Computed values

an O vacancy with added NH near the interface of SiO2 on relaxed Si0.25Ge0.75(001) (in the amorphous SiO2, 0.0 Å away from interface 1) was studied in DFT-HSE06 (remark: one site in one model; the passivant doesn't stay bonded at the defect; its rebonding leaves an atom further out short of a bond; this method missed its lab check), where its isotropic Si-29 hyperfine coupling constant of the atom with the largest spin density, charge state -1 equals -234.3 MHz.

Within DFT-HSE06, a missing O atom with added F near the SiO2/Si(001) interface (model 3) (0.3 angstroms inside the silicon from interface 1) (remark: one site in one model; this method missed its lab check) is found to have an isotropic Si-29 hyperfine coupling constant of the atom with the largest spin density, charge state 0 of -358.1 MHz.

Within DFT-HSE06, boron substituting for carbon with added hydrogen close to the interface of SiO2 with the (0001) and (000-1) faces of 4H-SiC (depth 6.4 Å in the 4H-SiC, SiO2 on Si-face (0001), interface 1) (remark: one site in one model; this method missed its lab check) is found to have an isotropic Si-29 hyperfine coupling constant of the atom with the largest spin density, charge state -1 of -86.5 MHz.

Within DFT-HSE06, near-interfacial V_N in an amorphous Al2O3/Si3N4 bilayer, both layers amorphous (within a-Si3N4, 1.8 Å beyond interface 2, first shell of 3 Si) (remark: one site in one model; this method missed its lab check) is found to have an isotropic Si-29 hyperfine coupling constant of the atom with the largest spin density, charge state 0 of -767.8 MHz.

interstitial hydrogen near the interface between Si3N4 and Si(111) (2.4 Å deep in the Si from interface 1, bonds to 1 Si at charge +1 vs. 1 Si at charge -1) was studied in DFT-HSE06 (remark: one site in one model; this method missed its lab check), where its isotropic Si-29 hyperfine coupling constant of the atom with the largest spin density, charge state 0 equals -173.0 MHz.

Within DFT-HSE06, a Si vacancy plus 3 H atoms near the interface of HfO2 on an Si(001) substrate (3.1 Å deep in Si, interface 1, top HfO2/Si(001) interface) (remark: one site in one model; this method missed its lab check) is found to have an isotropic Si-29 hyperfine coupling constant of the atom with the largest spin density, charge state 0 of -272.6 MHz.

Within DFT-HSE06, a regular Si-Si bond with added S near the interface of Si4O5N2 on Si(001) (0.1 Å into the amorphous Si4O5N2 from interface 2) (remark: one site in one model; the passivant doesn't stay bonded at the defect; this method missed its lab check) is found to have an isotropic Si-29 hyperfine coupling constant of the atom with the largest spin density, charge state -1 of -357.9 MHz.

Within DFT-HSE06, oxygen vacancy (V_O) in the vicinity of the Si2N2O/Si(001) interface (within a-Si2N2O, 1.8 Å beyond interface 2, first shell of 2 Si) (remark: one site in one model; the defect moves or rebonds away from this site; its rebonding leaves an atom further out short of a bond; this method missed its lab check) is found to have an isotropic Si-29 hyperfine coupling constant of the atom with the largest spin density, charge state +1 of -280.0 MHz.

a normal Si–Si bond plus one extra H atom near the interface of SiO2 with strain-relaxed Si0.5Ge0.5(001) (depth in Si0.5Ge0.5 = 0.7 Å, relative to interface 2) was studied in DFT-HSE06 (remark: one site in one model; this method missed its lab check), where its isotropic Si-29 hyperfine coupling constant of the atom with the largest spin density, charge state 0 equals -418.3 MHz.

near-interface N vacancy in Si3N4/GaN(1-100) (within a-Si3N4, 4.1 Å beyond interface 2, first shell of 3 Si) was studied in DFT-HSE06 (remark: one site in one model; this method missed its lab check), where its isotropic Si-29 hyperfine coupling constant of the atom with the largest spin density, charge state 0 equals -688.2 MHz.